r2SCAN+rVV10 gives Ca5YSe6 [C2/m] an interband contribution to ε2 at 0.5 eV of 0.32, an interband contribution to ε2 at 0.75 eV of 0.09, an interband contribution to ε2 at 1 eV of 0.03, an interband contribution to ε2 at 1.25 eV of 0.06, an interband contribution to ε2 at 1.5 eV of 0.15 and an interband contribution to ε2 at 2 eV of 0.19. DFT-r2SCAN predicts that Ca3Zn4Sn4 [Immm] has an interband contribution to ε2 at 3 eV of 18 and an interband contribution to ε2 at 5 eV of 5.2. r2SCAN+rVV10 predicts that C16H19NO [P-1] has a conduction-band effective mass 3° off the bc-plane normal of 5.9 m₀, an electron m* at 24° relative to [01−1] of 10 m₀ and an electron m* at 3° relative to [011] of 16 m₀. DFT-r2SCAN gives Sc6BiP4 [Cmcm] an ε1 at 633 nm of 12 and an imaginary dielectric function ε2(633 nm) of 13. DFT-r2SCAN predicts that HfCo4Ga [F-43m] has a perceptual lightness L* of 82, a CIELAB a* of 2, a yellowness (b*) of 5 and a colour coordinate C* (CIELAB) of 5. DFT-HSE06 gives K3YTa2O8 [P-3m1] a calculated band gap of 5.86 eV. DFT-HSE06 gives Cs4SnGe3Cl12 [Im-3m] a bandgap calculated with spin–orbit coupling (SOC) of 0.99 eV. DFT-r2SCAN gives CeCuGa3 [I4mm] a minimum Cu–Ga interatomic distance of 2.38 Å and a minimum Ce–Ga interatomic distance of 3.15 Å. DFT-r2SCAN gives TaFeRhPt [Pmmm] a number of electrons in occupied 5d states per Ta atom of 3.9, an EF-referenced center of mass of the occupied Ta 5d partial DOS of -3.71 eV, a number of electrons in occupied 3d states per Fe atom of 6.7, an EF-referenced center of mass of the occupied Fe 3d partial DOS of -2.91 eV, a number of electrons in occupied 4d states per Rh atom of 8.3 and an EF-referenced center of mass of the occupied Rh 4d partial DOS of -3.44 eV. DFT-r2SCAN predicts that MoAl [P4/nmm] has an interband contribution to ε2 at 3 eV of 30 and an interband contribution to ε2 at 5 eV of 15. r2SCAN+rVV10 predicts that Gd4ReBr4 [P4/ncc] has a spontaneous magnetization of 1.28 T. DFT-r2SCAN predicts that La3Pt2Si2N3 [I4/mmm] has a bandgap calculated with spin–orbit coupling (SOC) of 0.00 eV. DFT-r2SCAN gives La3ZnSn [C2/m] an interband contribution to ε2 at 0.5 eV of 61, an interband contribution to ε2 at 0.75 eV of 37, an interband contribution to ε2 at 1 eV of 34, an interband contribution to ε2 at 1.25 eV of 30, an interband contribution to ε2 at 1.5 eV of 29 and an interband contribution to ε2 at 2 eV of 21. r2SCAN+U gives SrNp(PO4)2 [Cmce] a size of the spin moment per neptunium atom with spin-orbit interaction included of 2.47 Bohr magnetons and a total spin moment (SOC included) of 2.87 μB per formula unit. DFT-r2SCAN gives Ba3Rh(CN)3 [P63/m] a formation enthalpy of -0.74 eV/atom. r2SCAN+rVV10 predicts that Tl2SiSe2S [C2/m] has a minimum Si–S interatomic distance of 2.17 Å, a minimum Si–Se interatomic distance of 2.23 Å and a minimum Tl–Se interatomic distance of 3.09 Å.